{"compound": "Sn₂Au₉La₃", "space_group": "Immm", "method": "r2SCAN", "width of hyperbolic range [eV]": 0.00, "mean interband ε2 from 800 to 2500 nm": 53}
{"compound": "Sr2Mg3Al", "space_group": "R-3m", "method": "r2SCAN", "width of hyperbolic range [eV]": 0.00, "mean interband ε2 from 800 to 2500 nm": 39}
{"compound": "Rh₄CaP₂", "space_group": "P4₂/mnm", "method": "r2SCAN", "width of hyperbolic range [eV]": 0.00, "mean interband ε2 from 800 to 2500 nm": 36}
{"compound": "InAg₂Sc₂", "space_group": "P4/mbm", "method": "r2SCAN", "width of hyperbolic range [eV]": 0.00, "mean interband ε2 from 800 to 2500 nm": 30}
{"compound": "AlAu₂La", "space_group": "Pnma", "method": "r2SCAN", "width of hyperbolic range [eV]": 0.00, "mean interband ε2 from 800 to 2500 nm": 43}
{"compound": "GaNi₄Y₄", "space_group": "C2/m", "method": "r2SCAN", "width of hyperbolic range [eV]": 0.00, "mean interband ε2 from 800 to 2500 nm": 41}
{"compound": "Al₄AuIrY₂", "space_group": "Amm2", "method": "r2SCAN", "width of hyperbolic range [eV]": 0.00, "mean interband ε2 from 800 to 2500 nm": 24}
{"compound": "In₇Cu₅Sc", "space_group": "Imm2", "method": "r2SCAN", "width of hyperbolic range [eV]": 0.00, "mean interband ε2 from 800 to 2500 nm": 45}